Calculated properties

Formula  System  Method  Interlayer binding energy E_b of the two sheets [J m⁻²]
HfSSe  nanosheet, bilayer, parallel stacking, S over Hf  PBE+D3(BJ)  0.351
InTe  nanosheet, bilayer, parallel stacking, Te over In  DFT (LDA)  0.165
ScGe2SbS5  sheet, two layers, turned 180°, S over a deeper S  rVV10  0.344
MoTe2  nanosheet, bilayer, parallel stacking, Te over Te  rev-vdW-DF2  0.207
SnSe2  nanosheet, bilayer, parallel stacking, Se over Se  MACE-MPA-0+D3(BJ) (machine-learned potential)  0.233
SnS2  nanosheet, bilayer, one layer rotated by 180°, S over deeper-lying S  PET-OMAD-S+D3(BJ) (machine-learned potential)  0.472
ordered GaSe0.5S0.5  nanosheet, bilayer, 180° twist, S above a hollow site  PBE+D3(BJ)  0.291
SnSSe  nanosheet, bilayer, parallel stacking, S over Se  r2SCAN+D3(BJ)  0.168
Bi2Se3  sheet, two layers, parallel, Se over a deeper Se  SevenNet-l3i5+D3(BJ) (machine-learned potential)  0.385
Tl2O  nanosheet, bilayer, 180° twist, Tl on top of Tl  PBEsol+D3(BJ)  0.476
MoSeTe  nanosheet, two stacked monolayers, same orientation, selenium over hollow sites  DFT (LDA)  0.220
MoS2  sheet, two layers, parallel, S over a hollow  PET-OMat-S+D3(BJ) (machine-learned potential)  0.468